According to DFT-LDA, HFeO2 in P1, triclinic has a net magnetic moment μ of 0.0 Bohr magnetons per atom.
According to r²SCAN, Zr2AuB2 in Cmmm, orthorhombic has a density of electronic states g(E) within roughly 0.2 eV on either side of the Fermi level of 0.467 states/eV per atom, an orientationally averaged unscreened plasma frequency of 5.384 eV and a (ρλ)_avg over directions of 10.66 10⁻¹⁶ Ω m².